Relaxed structures from a DFT study of interstitial Fe in Zn4SeS3 (P-43m)

They can include metastable forms and reference structures, such as a clean host or a free molecule. Learned potentials proposed many of the starting structures, and made any amorphous part.

A periodic cell (FeS18Se6Zn24, atomic moments summing to 2 μB), relaxed in r2SCAN:
49
Lattice="-5.4591 -5.4591 5.4591 -5.4591 5.4591 5.4591 -5.4591 0 -10.9182" pbc="T T T"
Zn -9.457 -1.389 -6.857
Zn -6.887 1.39 -6.904
S -8.173 -2.756 -5.465
Se -5.537 -0.058 -5.514
S -8.202 2.713 -5.504
Zn -9.507 -4.082 -4.083
Zn -9.521 1.403 -4.082
Zn -4.257 1.369 -4.094
Zn -12.289 4.069 -4.08
Zn -6.874 -1.44 -4.045
S -10.917 -2.758 -2.763
S -8.191 0 -2.762
S -13.597 -0.012 -2.724
S -10.911 2.724 -2.748
S -5.513 2.728 -2.744
S -2.72 -0.042 -2.629
Zn -9.56 -1.38 -1.482
Zn -4.097 -1.491 -1.38
Zn -12.282 1.397 -1.397
Zn -6.873 1.365 -1.404
Zn -9.507 4.049 -1.407
S -8.173 -2.609 -0.046
Se -16.347 -0.013 -0.025
Se -10.902 -0.017 -0.006
Se -5.431 -0.001 -0.025
S -8.194 2.698 -0.024
Fe -7.374 -4.374 1.058
Zn -12.344 -1.413 1.344
Zn -6.868 4.043 1.336
Zn -6.811 -1.38 1.409
Zn -9.501 1.377 1.396
Zn -4.047 1.414 1.356
S -5.392 -2.725 2.726
S -13.653 -0.037 2.692
S -8.157 -0.007 2.72
S -2.728 0 2.677
S -10.926 2.678 2.717
S -5.452 2.726 2.68
Zn -9.47 -1.468 3.977
Zn -12.339 1.317 4.044
Zn -6.834 1.411 4.03
Zn -6.823 -4.049 4.058
S -8.152 -2.722 5.437
Se -10.771 -0.026 5.445
Se -5.44 0 5.426
S -8.143 2.723 5.455
Zn -6.833 -1.39 6.834
Zn -9.426 1.401 6.867
Zn -9.519 -1.41 9.469

A periodic cell (FeS18Se6Zn24, atomic moments summing to 2 μB), relaxed in r2SCAN with forces of up to 0.11 eV/Å left:
49
Lattice="-5.4591 -5.4591 5.4591 -5.4591 5.4591 5.4591 -5.4591 0 -10.9182" pbc="T T T"
S -8.185 -0.026 -8.161
Zn -9.477 -1.431 -6.81
Zn -6.858 1.366 -6.828
S -8.191 2.7 -5.45
S -8.163 -2.766 -5.44
Se -5.466 -0.027 -5.431
Se -10.896 5.355 -5.416
Zn -9.545 -4.061 -4.073
Zn -12.269 -1.469 -4.055
Zn -6.859 -1.431 -4.041
Zn -9.481 1.41 -3.993
Zn -12.337 4.008 -4.027
S -10.916 -2.769 -2.695
S -5.493 -2.754 -2.7
S -13.625 -0.062 -2.734
S -2.784 -0.074 -2.733
S -8.194 -0.039 -2.715
S -10.931 2.701 -2.697
S -5.5 2.706 -2.745
Zn -6.903 -4.074 -1.38
Zn -9.534 -1.422 -1.383
Zn -4.118 -1.429 -1.362
Zn -12.326 1.353 -1.398
Zn -6.878 1.386 -1.396
Zn -9.536 4.054 -1.39
S -8.217 -2.74 0.018
Se -10.935 -0.03 0.008
Se -5.495 0.001 0.009
S -8.212 2.713 -0.009
Zn -9.531 -4.069 1.416
Zn -12.349 -1.406 1.405
Zn -6.904 -1.395 1.415
Zn -9.57 1.419 1.383
Zn -6.88 4.033 1.382
Zn -4.09 1.341 1.451
S -5.423 -2.767 2.587
S -13.675 -0.011 2.734
S -8.251 0.025 2.724
S -5.481 2.726 2.72
Zn -9.595 -1.406 4.033
Zn -6.902 1.44 4.037
Zn -4.051 4.014 4.046
Zn -6.878 -4.288 4.079
Fe -6.442 -1.954 4.351
S -8.308 -2.734 5.466
Se -10.956 -0.013 5.455
Se -5.478 0.101 5.471
S -8.212 2.719 5.466
Zn -9.458 1.295 6.822

A periodic cell (FeS36Se12Zn48, charge +1, atomic moments summing to 2.9 μB), relaxed in r2SCAN:
97
Lattice="5.4591 10.9182 5.4591 5.4591 5.4591 -10.9182 -5.4591 10.9182 -5.4591" pbc="T T T"
Zn 1.38 17.772 -14.99
S -0.004 13.665 -13.641
Zn 4.039 12.31 -12.323
Zn 1.401 14.987 -12.32
Zn 4.037 23.242 -12.328
S 2.786 19.242 -11.034
Se 5.437 10.911 -10.925
S 2.712 13.639 -10.919
Se -0.045 16.361 -10.932
Se 5.453 16.393 -10.899
Zn 4.03 9.518 -9.533
Zn 1.382 12.299 -9.52
Zn 4.088 14.866 -9.513
Zn -1.441 14.972 -9.513
Zn 1.157 17.802 -9.474
Fe 3.565 17.776 -9.541
Zn 4.07 20.581 -9.507
Zn 6.863 23.267 -9.513
S 5.418 8.173 -8.209
S 2.716 10.916 -8.189
S -0.039 13.625 -8.205
S 5.483 13.611 -8.173
S 8.197 16.37 -8.174
S 5.437 19.088 -8.222
S 8.173 21.841 -8.197
S 2.709 21.875 -8.168
S 2.785 16.256 -8.076
Zn 4.018 6.862 -6.863
Zn 1.381 9.518 -6.863
Zn 6.734 9.589 -6.946
Zn 4.035 12.312 -6.862
Zn 6.855 14.977 -6.857
Zn -1.429 12.304 -6.849
Zn 1.278 14.9 -6.797
Zn 9.526 17.779 -6.847
Zn 1.401 20.458 -6.841
Zn 6.871 20.46 -6.847
Zn 4.056 23.272 -6.844
Zn 4.074 17.797 -6.742
Se -0.007 5.469 -5.457
S 2.707 8.192 -5.456
Se -0.01 10.919 -5.46
S -2.748 13.648 -5.458
S 2.718 13.644 -5.463
S 8.178 13.646 -5.459
Se 10.906 16.368 -5.457
S 8.169 19.101 -5.468
Se 5.439 21.835 -5.469
Se 5.426 10.929 -5.436
Se -0.025 16.396 -5.442
Se 5.478 16.365 -5.431
S 2.713 19.127 -5.435
Zn 1.384 6.861 -4.051
Zn -1.413 9.519 -4.074
Zn 4.002 9.536 -4.059
Zn 1.401 12.308 -4.071
Zn 6.841 12.342 -4.056
Zn -1.419 14.968 -4.067
Zn 4.037 14.978 -4.063
Zn 9.501 14.975 -4.063
Zn 1.397 17.779 -4.038
Zn 6.861 17.782 -4.039
Zn 4.058 20.455 -4.039
S 0.027 13.667 -2.756
S 2.708 5.46 -2.723
S -0.026 8.193 -2.727
S 5.383 8.24 -2.672
S -2.738 10.925 -2.736
S 2.705 10.933 -2.708
S 5.438 13.655 -2.731
S 2.729 16.385 -2.728
S 8.175 16.37 -2.726
S -0.019 19.104 -2.734
S 5.45 19.11 -2.728
S 2.711 21.836 -2.724
Zn -1.376 12.333 -1.496
Zn 1.378 4.052 -1.403
Zn 4.006 6.848 -1.373
Zn 1.398 9.491 -1.428
Zn 4.061 12.326 -1.392
Zn 1.403 14.992 -1.399
Zn 6.836 14.978 -1.401
Zn 4.053 17.785 -1.394
Zn 1.379 20.431 -1.409
S 2.696 8.198 0.011
Se 5.445 10.923 0.008
S 2.737 13.667 -0.004
S 8.162 13.652 0.005
Se 0.025 16.424 -0.015
S 2.721 19.119 -0.007
Zn 1.391 6.83 1.386
Zn 4.049 9.515 1.394
Zn 1.476 12.313 1.397
Zn 6.847 12.317 1.411
Zn 4.065 14.994 1.406
S 2.72 5.456 2.72
S 5.446 13.648 2.73

A periodic cell (FeS18Se6Zn24, charge +1, atomic moments summing to 2.9 μB), relaxed in r2SCAN with forces of up to 0.11 eV/Å left:
49
Lattice="-5.4591 -5.4591 5.4591 -5.4591 5.4591 5.4591 -5.4591 0 -10.9182" pbc="T T T"
Zn -6.866 1.416 -6.86
Zn -9.513 -1.353 -6.84
Se -5.472 0.008 -5.461
S -8.204 2.726 -5.463
S -8.205 -2.707 -5.447
Zn -9.567 -4.038 -4.088
Zn -6.888 -1.359 -4.05
Zn -9.555 1.418 -4.075
S -2.662 0.095 -2.822
S -10.927 -2.72 -2.728
S -5.461 -2.678 -2.689
S -13.629 -0.019 -2.689
S -8.215 0.036 -2.743
S -10.95 2.738 -2.738
S -5.468 2.731 -2.733
Zn -6.981 -4.142 -1.482
Zn -3.928 -1.238 -1.546
Zn -9.549 -1.347 -1.433
Zn -12.323 1.433 -1.374
Zn -6.887 1.408 -1.414
Zn -9.559 4.055 -1.399
S -8.197 -2.684 -0.027
Fe -5.472 -2.68 -0.042
Se -10.937 0.015 0.013
Se -5.453 0.002 -0.018
Se -0.034 0.003 -0.016
S -8.207 2.738 -0.004
Zn -9.549 -4.019 1.354
Zn -12.326 -1.415 1.383
Zn -1.425 -1.372 1.418
Zn -9.559 1.435 1.393
Zn -4.054 1.413 1.414
Zn -6.854 4.039 1.378
Zn -6.963 -1.295 1.497
S -5.461 -2.687 2.725
S -13.71 -0.028 2.678
S -2.742 0.023 2.736
S -5.476 2.736 2.727
S -8.246 0.061 2.767
Zn -6.852 -4.016 4.073
Zn -9.528 -1.418 4.05
Zn -6.878 1.44 4.08
Zn -4.08 4.053 4.077
Se -10.923 0.003 5.442
S -8.254 2.778 5.449
S -8.203 -2.718 5.458
Se -5.498 0.016 5.455
Zn -6.861 -1.405 6.86
Zn -9.474 1.324 6.953

A periodic cell (FeS36Se12Zn48, charge +1, atomic moments summing to 2.9 μB), relaxed in r2SCAN:
97
Lattice="5.4591 10.9182 5.4591 5.4591 5.4591 -10.9182 -5.4591 10.9182 -5.4591" pbc="T T T"
S 0.007 13.669 -13.649
Zn 1.41 15.001 -12.316
Se 0.001 10.922 -10.923
Se 5.462 10.946 -10.91
S 2.739 13.671 -10.911
Se 0.007 16.393 -10.917
S 2.735 19.112 -10.928
Se 5.446 21.87 -10.916
Zn 4.073 9.499 -9.553
Zn 1.379 12.345 -9.55
Zn -1.397 15.005 -9.515
Zn 4.06 15 -9.507
Zn 1.401 17.794 -9.525
Zn 4.081 20.42 -9.543
S 2.74 5.476 -8.182
S 5.462 8.196 -8.196
S -2.721 10.932 -8.188
S 2.686 10.881 -8.247
S -0.003 13.66 -8.197
S 2.72 16.388 -8.194
S 5.468 19.108 -8.189
S 2.783 21.809 -8.155
S 5.484 13.681 -8.139
Zn 7.022 15.137 -7.008
Zn 1.373 9.504 -6.86
Zn 6.88 9.504 -6.889
Zn 3.967 12.211 -6.935
Zn -1.397 12.338 -6.858
Zn 1.387 14.989 -6.879
Zn 4.044 17.78 -6.883
Zn 1.391 20.425 -6.859
Zn 6.865 20.454 -6.868
Zn 4.075 6.877 -6.848
Zn 4.086 23.267 -6.841
S 2.737 2.749 -5.458
Se 0.007 5.477 -5.458
S 2.727 8.203 -5.465
Se 0.008 10.937 -5.465
Se 5.466 10.904 -5.47
S -2.734 13.655 -5.463
S 2.738 13.66 -5.468
Fe 5.473 13.688 -5.495
S 8.142 13.681 -5.477
Se 0.004 16.386 -5.464
Se 5.475 16.354 -5.482
S 2.735 19.109 -5.466
S 8.183 19.102 -5.476
S -2.727 8.218 -5.446
Zn 1.408 6.87 -4.051
Zn -1.389 9.545 -4.054
Zn 4.034 9.516 -4.053
Zn -4.05 12.321 -4.058
Zn -1.402 14.977 -4.08
Zn 9.52 14.998 -4.051
Zn 1.373 17.817 -4.073
Zn 4.053 20.449 -4.065
Zn 6.921 12.22 -3.97
Zn 1.403 12.317 -4.047
Zn 3.95 15.063 -3.958
Zn 6.874 17.778 -4.049
S 0.029 2.773 -2.735
S -2.721 5.48 -2.724
S 2.74 5.483 -2.727
S 0.006 8.206 -2.733
S 5.455 8.201 -2.739
S -2.724 10.933 -2.731
S 2.731 10.927 -2.726
S -0.001 13.656 -2.74
S 5.464 13.669 -2.742
S -2.723 16.377 -2.738
S 2.683 16.444 -2.689
S -0.008 19.135 -2.725
S 5.449 19.103 -2.746
Zn 1.416 4.096 -1.391
Zn -1.392 6.888 -1.397
Zn 4.064 6.876 -1.397
Zn 1.395 9.527 -1.399
Zn -1.395 12.322 -1.408
Zn 4.043 12.331 -1.404
Zn 1.36 14.991 -1.396
Zn 6.876 15.005 -1.391
Zn -1.416 17.788 -1.421
Zn 4.066 17.815 -1.368
Zn 1.411 20.46 -1.396
Se 0.001 0.009 0
S 2.727 8.2 0
Se 0.003 10.928 0.004
Se 5.486 10.954 -0.027
S 2.737 13.693 -0.022
Zn 4.107 9.518 1.337
Zn 1.415 6.865 1.413
Zn 6.874 12.335 1.407
Zn 1.397 12.372 1.353
Zn 4.067 15.006 1.405
Zn 1.41 17.791 1.406
S 2.827 11.016 2.632
Zn 4.116 12.369 4.06

A periodic cell (FeS18Se6Zn24, charge +3, atomic moments summing to 4.5 μB), relaxed in r2SCAN with forces of up to 0.11 eV/Å left:
49
Lattice="-5.4591 -5.4591 5.4591 -5.4591 5.4591 5.4591 -5.4591 0 -10.9182" pbc="T T T"
Fe -7.052 1.411 -6.911
S -8.246 -2.696 -5.506
Se -5.612 0.016 -5.484
S -8.285 2.722 -5.503
Zn -9.577 -4.089 -4.276
Zn -9.644 1.375 -4.076
Zn -7.055 -1.505 -3.947
Zn -4.121 1.43 -3.913
S -5.486 -2.678 -2.771
S -8.254 0.048 -2.752
S -11.019 2.719 -2.773
S -10.998 -2.754 -2.712
S -2.803 -0.007 -2.742
S -5.557 2.744 -2.711
Zn -9.566 -4.106 -1.384
Zn -4.101 -1.383 -1.383
Zn -9.567 -1.203 -1.354
Zn -12.406 1.395 -1.44
Zn -6.929 1.412 -1.368
Zn -9.592 3.902 -1.446
S -8.263 -2.734 -0.041
Se -5.54 -0.015 -0.023
Se -0.11 -0.02 -0.043
Se -11.027 0.053 0.018
S -8.266 2.74 -0.002
Zn -12.297 -1.486 1.308
Zn -1.482 -1.409 1.36
Zn -9.564 1.407 1.394
Zn -4.2 1.442 1.353
Zn -6.936 4.064 1.397
Zn -6.822 -1.282 1.533
S -5.521 -2.74 2.727
S -13.713 0.024 2.705
S -8.289 0.005 2.732
S -2.828 0.021 2.706
S -5.561 2.724 2.72
Zn -6.946 -4.047 4.029
Zn -12.17 1.414 4.046
Zn -4.185 4.088 3.979
Zn -9.585 -1.39 4.063
Zn -4.174 -1.4 4.057
Zn -6.962 1.418 4.053
S -8.279 -2.755 5.434
Se -5.547 0.002 5.437
Se -10.968 -0.021 5.48
S -8.267 2.737 5.458
Zn -7.082 -1.291 6.721
Zn -9.586 1.422 6.839
S -8.277 0.009 8.179

A periodic cell (FeS18Se6Zn24, charge +1, atomic moments summing to 2.8 μB), relaxed in r2SCAN:
49
Lattice="-5.4591 -5.4591 5.4591 -5.4591 5.4591 5.4591 -5.4591 0 -10.9182" pbc="T T T"
Fe -7.014 -1.56 -6.999
Zn -6.861 1.491 -6.866
Se -5.486 -0.029 -5.483
S -8.201 -2.739 -5.357
S -8.177 2.758 -5.446
Zn -9.442 1.332 -4.124
Zn -9.576 -4.127 -3.983
Zn -6.848 -1.408 -3.943
S -10.831 2.714 -2.754
S -10.903 -2.702 -2.725
S -8.177 0.018 -2.697
S -2.741 0.003 -2.74
S -5.458 2.729 -2.725
Zn -6.839 -4.048 -1.374
Zn -14.971 -1.403 -1.403
Zn -9.506 -1.389 -1.38
Zn -4.053 -1.384 -1.39
Zn -12.318 1.302 -1.398
Zn -6.838 1.412 -1.379
Zn -9.422 4.044 -1.396
S -8.196 -2.736 0.004
Se -10.897 0.005 0.017
Se -5.472 -0.019 0.006
S -8.161 2.73 0.023
Zn -4.136 1.47 1.329
Zn -9.505 -4.032 1.422
Zn -12.291 -1.388 1.414
Zn -6.883 -1.395 1.413
Zn -9.506 1.417 1.409
Zn -6.847 4.079 1.406
S -5.47 -2.741 2.715
S -13.617 0.009 2.746
S -8.191 0.009 2.73
S -2.743 0.083 2.706
S -5.46 2.746 2.74
S -10.889 2.723 2.76
Zn -6.881 -4.052 4.043
Zn -6.862 1.409 4.043
Zn -9.515 -1.386 4.053
Zn -4.154 -1.407 4.053
Se -5.451 -5.44 5.431
S -8.187 -2.721 5.451
Se -10.908 -0.003 5.462
Se -5.478 0.005 5.457
S -8.19 2.724 5.452
Zn -6.85 4.068 6.754
Zn -6.862 -1.408 6.855
Zn -9.52 1.401 6.852
S -8.194 -0.009 8.178

A periodic cell (FeS18Se6Zn24, charge +3, net moment 5 μB), relaxed in HSE06 with forces of up to 0.12 eV/Å left:
49
Lattice="-5.4591 -5.4591 5.4591 -5.4591 5.4591 5.4591 -5.4591 0 -10.9182" pbc="T T T"
Zn -6.932 1.397 -6.847
Se -5.449 0.062 -5.472
S -8.236 2.723 -5.454
S -8.163 -2.768 -5.368
Se -10.94 -0.022 -5.408
Zn -9.55 1.397 -4.071
Zn -9.785 -4.049 -4.035
Zn -6.881 -1.171 -4.032
S -5.552 -2.773 -2.752
S -11.003 -2.687 -2.674
S -2.735 -0.002 -2.722
S -8.238 0.057 -2.67
S -10.925 2.744 -2.742
S -5.465 2.724 -2.681
Zn -12.348 1.39 -1.569
Zn -9.436 -1.506 -1.493
Zn -6.837 1.398 -1.355
Zn -9.648 3.923 -1.254
Zn -3.905 -1.259 -1.22
Zn -6.889 -4.047 -1.136
Se -10.938 0.014 0.033
Se -5.492 -0.019 0.036
Se -0.056 -0.021 -0.018
S -8.158 2.748 0.022
S -8.257 -2.686 0.076
Zn -12.338 -1.588 1.421
Zn -1.438 -1.395 1.399
Fe -12.318 1.369 1.402
Zn -9.336 1.396 1.443
Zn -4.09 1.415 1.413
Zn -9.539 -4.064 1.47
Zn -6.862 -1.397 1.454
Zn -6.835 4.063 1.466
S -5.484 -2.757 2.745
S -2.74 -0.001 2.723
S -13.639 0.065 2.72
S -8.177 -0.014 2.787
S -5.47 2.717 2.761
Zn -4.229 -1.256 3.913
Zn -6.9 -4.038 4.083
Zn -9.521 -1.402 4.092
Zn -6.838 1.401 4.095
Zn -4.095 4.059 4.064
S -8.223 -2.742 5.476
Se -10.909 -0.03 5.501
S -8.191 2.694 5.486
Zn -6.934 -1.398 6.846
Zn -9.546 1.409 6.873
S -8.24 -0.012 8.188

A periodic cell (FeS18Se6Zn24, charge +2, net moment 4 μB), relaxed in HSE06:
49
Lattice="-5.4591 -5.4591 5.4591 -5.4591 5.4591 5.4591 -5.4591 0 -10.9182" pbc="T T T"
S -8.154 -0.033 -8.196
Fe -6.821 -1.405 -6.862
Zn -6.817 1.525 -6.866
S -8.159 -2.752 -5.497
Se -10.922 0.007 -5.452
Se -5.402 0.006 -5.456
S -8.165 2.744 -5.461
Zn -9.395 1.302 -4.143
Zn -9.555 -4.158 -3.983
Zn -6.807 -1.418 -3.94
S -10.873 -2.712 -2.76
S -2.7 -0.039 -2.75
S -8.158 -0.014 -2.717
S -10.903 2.704 -2.743
S -5.43 2.702 -2.732
Zn -9.473 -1.426 -1.395
Zn -4.034 -1.416 -1.424
Zn -12.295 1.181 -1.429
Zn -6.8 1.373 -1.392
Zn -9.342 4.037 -1.395
Se -16.323 0.003 -0.05
S -8.153 -2.76 -0.024
Se -10.861 -0.046 0.004
Se -5.422 -0.044 -0.008
S -8.132 2.686 0.004
Zn -4.123 1.481 1.288
Zn -12.257 -1.427 1.399
Zn -6.852 -1.41 1.376
Zn -9.475 1.378 1.392
Zn -6.818 4.045 1.386
Zn -9.391 -3.988 1.482
S -5.467 -2.78 2.676
S -13.586 -0.014 2.709
S -8.167 -0.03 2.703
S -10.872 2.687 2.727
S -5.444 2.7 2.726
Zn -6.851 -4.087 4.025
Zn -9.489 -1.405 4.04
Zn -4.221 -1.429 4.027
Zn -6.855 1.366 4.014
Zn -4.044 4.024 4.022
Zn -12.266 1.377 4.067
S -8.155 -2.756 5.422
Se -10.89 -0.035 5.44
S -8.19 2.678 5.412
Zn -6.841 4.028 6.661
Zn -6.852 -1.436 6.82
Zn -9.507 1.366 6.824
S -8.186 -0.058 8.139

A periodic cell (FeS18Se6Zn24, charge +1, net moment 3 μB), relaxed in HSE06 with forces of up to 0.18 eV/Å left:
49
Lattice="-5.4591 -5.4591 5.4591 -5.4591 5.4591 5.4591 -5.4591 0 -10.9182" pbc="T T T"
Zn -6.871 1.386 -6.879
S -8.207 -2.702 -5.529
Se -5.445 0.023 -5.472
S -8.19 2.704 -5.484
Zn -9.627 -4.066 -4.07
Zn -6.855 -1.288 -4.06
Zn -9.519 1.392 -4.083
S -10.911 2.719 -2.751
S -10.931 -2.714 -2.725
S -8.206 0.016 -2.713
S -2.705 -0.003 -2.74
S -5.439 2.709 -2.729
Zn -12.333 1.39 -1.491
Zn -9.504 -1.419 -1.419
Zn -6.833 1.396 -1.397
Zn -6.845 -4.063 -1.294
Zn -3.983 -1.328 -1.33
Zn -9.578 3.983 -1.336
S -8.202 -2.718 0.007
Se -10.932 0.017 0.019
Se -5.457 0.002 0.012
S -8.156 2.726 -0.005
Zn -9.501 -4.073 1.414
Zn -12.32 -1.498 1.398
Zn -6.843 -1.405 1.4
Zn -9.418 1.394 1.415
Zn -4.055 1.415 1.389
Zn -6.832 4.053 1.408
Fe -12.454 1.527 1.543
S -5.453 -2.741 2.709
S -13.67 -0.083 2.75
S -8.161 -0.021 2.741
S -2.725 0.003 2.701
S -5.448 2.72 2.732
S -10.839 2.759 2.745
Zn -6.85 -4.052 4.048
Zn -4.124 -1.331 3.983
Zn -4.056 4.051 4.05
Zn -9.504 -1.409 4.051
Zn -6.847 1.403 4.058
S -8.179 -2.738 5.442
Se -5.47 5.441 5.434
Se -10.894 -0.024 5.461
Se -5.466 -0.003 5.458
S -8.173 2.72 5.461
Zn -6.871 -1.405 6.834
Zn -9.512 1.397 6.846
Zn -6.854 4.056 6.85
S -8.2 -0.021 8.166

A periodic cell (FeS18Se6Zn24, net moment 2 μB), relaxed in HSE06:
49
Lattice="-5.4591 -5.4591 5.4591 -5.4591 5.4591 5.4591 -5.4591 0 -10.9182" pbc="T T T"
Zn -6.841 -1.384 -9.533
Zn -6.877 1.349 -6.851
S -8.155 -2.768 -5.643
Se -10.908 -0.017 -5.454
S -8.194 2.705 -5.501
Se -10.88 -5.424 -5.427
Se -5.498 -0.039 -5.417
Zn -9.522 1.429 -4.085
Zn -9.562 -3.964 -3.965
Zn -4.057 1.346 -4.043
Zn -6.958 -1.354 -3.947
S -10.905 2.738 -2.759
S -11.005 -2.702 -2.69
S -2.693 -0.01 -2.72
S -8.226 0.097 -2.687
S -5.416 2.7 -2.733
Zn -9.47 -1.449 -1.454
Zn -12.29 1.343 -1.527
Zn -6.944 -3.965 -1.372
Zn -14.981 -1.38 -1.393
Zn -4.005 -1.379 -1.365
Zn -6.828 1.433 -1.391
Zn -9.557 4.019 -1.347
Se -10.907 -0.01 -0.009
Se -5.459 -0.013 -0.005
S -8.146 2.74 0.002
S -8.228 -2.708 0.07
Zn -12.287 -1.513 1.369
Zn -6.835 -1.413 1.415
Zn -9.396 1.351 1.375
Zn -4.062 1.407 1.383
Zn -6.823 4.077 1.393
Fe -12.564 1.654 1.606
S -5.448 -2.751 2.715
S -13.62 -0.16 2.713
S -2.737 -0.003 2.698
S -10.745 2.685 2.71
S -5.445 2.737 2.727
S -8.137 -0.027 2.751
Zn -4.087 -1.375 4.01
Zn -6.833 -4.067 4.067
Zn -9.529 -1.382 4.052
Zn -6.831 1.402 4.062
S -8.201 -2.738 5.426
Se -10.946 0.033 5.413
S -8.157 2.723 5.466
Zn -6.891 -1.414 6.823
Zn -9.526 1.391 6.823
S -8.216 -0.031 8.134

A periodic cell (FeS18Se6Zn24, charge -2, net moment 2 μB), relaxed in HSE06 with forces of up to 0.12 eV/Å left:
49
Lattice="-5.4591 -5.4591 5.4591 -5.4591 5.4591 5.4591 -5.4591 0 -10.9182" pbc="T T T"
Zn -6.913 1.319 -6.921
S -8.248 -2.801 -5.728
S -8.261 2.65 -5.573
Se -5.48 -0.049 -5.501
Se -10.792 -5.343 -5.345
Zn -6.971 -1.514 -4.23
Zn -9.53 1.386 -4.083
Zn -12.232 4.113 -4.122
Zn -8.8 -3.371 -3.386
S -11.134 -2.771 -2.807
S -11.003 2.636 -2.777
S -5.423 2.693 -2.768
S -2.671 0.042 -2.732
S -8.184 0.146 -2.68
Fe -7.308 -2.036 -1.933
Zn -9.648 -1.493 -1.499
Zn -12.392 1.275 -1.512
Zn -3.917 -1.352 -1.365
Zn -6.857 1.483 -1.391
Zn -9.604 3.874 -1.389
Se -10.969 -0.038 -0.023
Se -5.478 -0.005 -0.018
S -8.205 2.692 0.066
S -8.218 -2.621 0.176
Zn -12.332 -1.572 1.295
Zn -9.506 -4.111 1.361
Zn -9.576 1.36 1.412
Zn -4.081 1.41 1.362
Zn -6.874 4.061 1.396
Zn -6.88 -1.344 1.48
S -13.805 -0.409 2.581
S -2.769 -0.03 2.638
S -5.493 -2.745 2.698
S -5.486 2.713 2.712
S -8.203 0.04 2.782
S -10.69 2.809 2.795
Zn -12.573 1.105 3.819
Zn -9.56 -1.396 4.024
Zn -4.092 -1.413 3.956
Zn -6.77 -4.124 4.112
Zn -6.86 1.414 4.093
Zn -4.172 4.104 4.093
S -8.236 -2.763 5.373
Se -11.014 -0.002 5.37
Se -5.467 -0.045 5.434
S -8.155 2.726 5.513
Zn -6.959 -1.428 6.786
Zn -9.607 1.402 6.78
S -8.314 -0.056 8.084

A periodic cell (FeS18Se6Zn24, charge -4, net moment 2 μB), relaxed in HSE06:
49
Lattice="-5.4591 -5.4591 5.4591 -5.4591 5.4591 5.4591 -5.4591 0 -10.9182" pbc="T T T"
Zn -6.826 1.178 -6.899
S -8.405 2.247 -5.695
Se -5.308 -0.19 -5.633
S -8.221 -2.641 -5.365
Zn -4.041 1.284 -4.192
Zn -9.786 -3.941 -4.122
Zn -6.791 -1.31 -4.101
Zn -9.625 1.253 -4.018
Zn -7.493 3.682 -3.92
S -2.691 -0.03 -2.784
S -11.112 -2.652 -2.677
S -5.37 -2.664 -2.749
S -8.199 -0.09 -2.719
S -11.092 2.583 -2.737
Zn -7.367 1.993 -1.958
Zn -9.11 3.825 -1.894
Zn -9.526 -1.464 -1.371
Zn -4.083 -1.28 -1.373
Zn -12.438 1.12 -1.427
Zn -6.78 -3.833 -1.341
Zn -14.111 -0.803 -0.578
Se -5.58 0.095 -0.111
Se -0.127 -0.043 -0.028
S -8.132 -2.658 0.112
Se -10.639 0.029 0.119
S -8.095 2.793 0.151
Fe -12.84 0.604 0.921
Zn -6.783 -1.295 1.418
Zn -4.205 1.345 1.402
Zn -9.331 1.433 1.465
Zn -6.712 4.002 1.481
S -10.77 -2.805 2.584
S -2.781 -0.114 2.623
S -5.454 -2.768 2.698
S -8.11 -0.013 2.833
S -5.357 2.752 2.808
S -13.899 0.609 2.988
Zn -6.905 -4.087 4.019
Zn -9.547 -1.465 3.968
Zn -4.046 -1.44 4.042
Zn -6.753 1.439 4.037
Se -10.964 -0.029 5.342
S -8.285 -2.826 5.402
Se -5.548 -0.142 5.439
S -8.237 2.71 5.356
Zn -9.582 1.383 6.717
Zn -7.032 -1.466 6.789
Zn -6.906 3.941 6.813
S -8.367 -0.072 7.958

A periodic cell (FeS18Se6Zn24, charge -3, net moment 1 μB), relaxed in HSE06:
49
Lattice="-5.4591 -5.4591 5.4591 -5.4591 5.4591 5.4591 -5.4591 0 -10.9182" pbc="T T T"
Zn -6.831 1.204 -6.895
Se -5.321 -0.186 -5.643
S -8.304 2.385 -5.619
S -8.23 -2.678 -5.435
Zn -4.036 1.252 -4.191
Zn -9.81 -3.859 -4.118
Zn -6.795 -1.335 -4.132
Zn -9.609 1.303 -4.04
S -8.211 -0.1 -2.769
S -2.69 -0.045 -2.764
S -11.062 2.637 -2.769
S -5.429 -2.692 -2.746
S -11.14 -2.629 -2.687
Zn -9.063 3.735 -1.906
Zn -7.292 1.884 -1.839
Zn -6.834 -3.906 -1.361
Zn -9.511 -1.497 -1.441
Zn -4.103 -1.303 -1.378
Zn -12.387 1.252 -1.421
Zn -14.133 -0.815 -0.608
Se -5.594 0.094 -0.12
Se -10.716 0.002 0.008
Se -0.061 -0.013 -0.027
S -8.168 -2.681 0.069
S -8.154 2.755 0.19
Fe -12.771 0.513 0.97
Zn -6.824 -1.302 1.381
Zn -4.219 1.365 1.393
Zn -9.437 1.392 1.466
Zn -6.738 3.975 1.492
Zn -12.765 -1.839 1.687
S -10.721 -2.852 2.639
S -2.785 -0.076 2.626
S -5.483 -2.744 2.685
S -8.15 -0.018 2.805
S -5.352 2.76 2.823
S -13.942 0.539 2.892
Zn -6.894 -4.078 4.015
Zn -9.525 -1.469 4.007
Zn -4.078 -1.414 4.011
Zn -6.79 1.448 4.007
S -8.248 -2.812 5.436
Se -5.541 -0.092 5.425
Se -10.971 -0.043 5.367
S -8.241 2.717 5.376
Zn -9.598 1.395 6.744
Zn -7.031 -1.397 6.801
Zn -6.904 3.987 6.799
S -8.322 0.005 8.05
